DFT (r2SCAN) gives Na3Ga3SiSe8 (space group P4/nbm) a theoretical density of 4.15 g/cm^3, an E<sub>hull</sub> (compound itself excluded from the hull) of 9 meV per atom and a cohesive energy of 3.37 eV atom⁻¹.

DFT (r2SCAN) gives Cs2TeBrClF4 (space group P21/c) a magnetization M of 0.00 μ_B/atom.

DFT (r2SCAN) predicts that Cu<sub>2</sub>CdSiTeSe<sub>3</sub> (space group #8) has an average volume per atom of 23.7 Å3/atom.

r2SCAN+rVV10 predicts that the (011) surface of Er2TeSe2 (space group Immm) (remark: 4f levels left out) has an E<sub>vac</sub> − E<sub>VBM</sub> of 5.81 eV.

DFT (r2SCAN) predicts that Ni<sub>8</sub>Ga<sub>8</sub>H (space group #123) (NM calculation) has a formation energy of -0.27 eV atom⁻¹.

hybrid DFT (HSE06) predicts that MgNiIr<sub>5</sub>CdB<sub>2</sub> (space group #65) has a theoretical density of 15.15 g/cm^3 and an E<sub>hull</sub> (compound itself excluded from the hull) of 6 meV per atom.

DFT (r2SCAN) gives the (211) facet of gallium(III) sulfide (Ga<sub>2</sub>S<sub>3</sub>) (space group #141) a surface energy per unit area of 0.34 J m⁻².

DFT (r2SCAN) gives PbAu8In7Se16 (space group P-4) a formation energy of -0.44 eV atom⁻¹.

G0W0 with spin-orbit coupling gives LiBiSe2 (space group C2/c) a calculated E<sub>gap</sub> of 0.84 eV.

r2SCAN, harmonic predicts that BaCu4Se3 (space group Cmcm) has a r2SCAN frequency of the lowest optical mode at Γ (negative values denote imaginary frequencies) of 26 cm⁻¹, a maximum Γ-point phonon frequency ω<sub>max</sub> (r²SCAN, no non-analytic term correction) of 224 cm⁻¹, a lowest r2SCAN vibrational frequency among modes that double the unit cell (negative for an imaginary mode) of 19 cm⁻¹, a largest-magnitude imaginary frequency in the r2SCAN phonon spectrum (shown as negative, 0 if none) of 0 cm⁻¹, a max. phonon freq. (r2SCAN) of 230 cm⁻¹ and an avg. phonon freq. (DFT, r2SCAN) of 115 cm⁻¹.

r2SCAN+rVV10 gives In<sub>32</sub>GeBi<sub>30</sub>Te (space group #99) a rigidity modulus of 17 GPa and a modulus of elasticity of 45 GPa.

DFT (r2SCAN) gives CsKPd (space group #62) a theoretical density of 3.93 g/cm^3, an E<sub>hull</sub> (compound itself excluded from the hull) of 79 meV per atom and a cohesive energy of 1.83 eV atom⁻¹.